formula & symmetry & method & result \\
\hline
orthorhombic Y3IrO & Cmcm & r²SCAN & elongation of the Wulff shape 1.02; equilibrium morphology flatness 1.18; fractional area of the dominant set of symmetry-equivalent faces on the Wulff polyhedron 35 %; average surface energy γ_avg of the Wulff particle 1.047 J/m^2; formation energy of a 5-nanometer particle -1.514 eV per atom; sphericity of the equilibrium crystal shape 0.94 \\
tetragonal CeCoGe & P4/nmm & r²SCAN & elongation of the Wulff shape 1; equilibrium morphology flatness 2.046; fractional area of the dominant set of symmetry-equivalent faces on the Wulff polyhedron 51 %; average surface energy γ_avg of the Wulff particle 0.85 J/m^2; formation energy of a 5-nanometer particle -0.430 eV per atom \\
calcium-ferrite-type CaGa2O4 & Pnma & r²SCAN & elongation of the Wulff shape 1.08; equilibrium morphology flatness 1.08; fractional area of the dominant set of symmetry-equivalent faces on the Wulff polyhedron 36 %; average surface energy γ_avg of the Wulff particle 1.34 J/m^2; formation energy of a 5-nanometer particle -2.342 eV per atom; sphericity of the equilibrium crystal shape 0.945 \\
rhombohedral Mn6Fe7 & R-3m & r²SCAN & elongation of the Wulff shape 1.04; equilibrium morphology flatness 1; fractional area of the dominant set of symmetry-equivalent faces on the Wulff polyhedron 28 %; average surface energy γ_avg of the Wulff particle 2.125 J/m^2; formation energy of a 5-nanometer particle 0.245 eV per atom; sphericity of the equilibrium crystal shape 0.97 \\